Calculated properties

Within r2SCAN+rVV10, Sc2BC2 (No. 139) is found to have a formation energy of -0.77 eV/atom.
Ir was studied in r2SCAN meta-GGA, where its electrons' mean free path at 300 K equals 8.513 nm.